compound  case  method  remark  E_KS − E_CBM of the filled defect level, charge -1, hydroxyl plus two trapped electrons [eV]
interstitial hydrogen in amorphous indium tantalum oxide (In:Ta = 5:1)  average over sites  HSE06 hybrid DFT  a learned potential made the glass; not checked against measurements; leaves out levels buried in the valence band, so may be too shallow; some of its traps are shallow in r2SCAN, and may ionise in a larger cell  -0.96